Calculated properties

- Zr2Ni2Sn (P4/mbm): DFT-r2SCAN dω/dP of the highest-frequency phonon 2.7 cm-1/GPa, mode Grüneisen parameter γ of the highest optical phonon 1.54, lowest Grüneisen parameter among modes from 50 cm-1 upward 1.2, B 145 GPa
- In3AlP4 (P-43m): DFT-r2SCAN 1D RMS atomic displacement (Al, 0 K) 5.2 pm, 1D RMS atomic displacement (Al, 300 K) 9.0 pm, 1D RMS atomic displacement (P, 0 K) 4.9 pm, 1D RMS atomic displacement (P, 300 K) 8.7 pm, 1D RMS atomic displacement (In, 0 K) 4.0 pm, 1D RMS atomic displacement (In, 300 K) 9.3 pm
- Nb2Co2GaBi (I-42d): DFT-r2SCAN mass-specific isochoric heat capacity at 298 K 0.238 kJ/(kg K)
- Tl3VSe4 (I-43m): r2SCAN+rVV10 and r2SCAN (remark: signs depend on the cell's orientation) piezoelectric stress coefficient e14 -0.55 C/m2